Simulation summary

| Formula | Space group | System | Method | Remark | Work function Φ [eV] | experiment |
|---|---|---|---|---|---|---|
| WN$_{2}$ | P6$_{3}$/mmc | (11$\bar{2}$0) face, 8.8 Å film | rSCAN | - | 3.92 | - |
| Ti$_{4}$Al$_{2}$CN | P$\bar{3}$m1 | (10$\bar{1}$0) face, 7.8 Å film | DFT-PBEsol | - | 3.93 | - |
| ScInN$_{2}$ | P4/mmm | (110) face, 6.8 Å film | DFT-PBE | - | 3.90 | - |
| NbCo3 | P63/mmc | (0001) surface, 6.2 Å film | DFT-PBE | - | 4.92 | - |
| CuSnO$_{2}$ | P4mm | free-standing 2D crystal, 1 layer | PBE+D3(BJ) | doubtful: the k-mesh, or the interpolation on it, may be too coarse | 5.16 | - |
| hcp Rh | P6$_{3}$/mmc | (11$\bar{2}$0) face, 6.8 Å film | DFT-PBE | - | 4.57 | Rh (fcc, Fm-3m): work function 4.98 eV (298 K) |
| L12 AuCu3 | Pm-3m | (111) surface, 10.7 Å film | DFT-r2SCAN | - | 4.90 | - |
| TiNbRu2 | P4/mmm | (110) surface, 4.4 Å film | DFT-r2SCAN | - | 4.33 | - |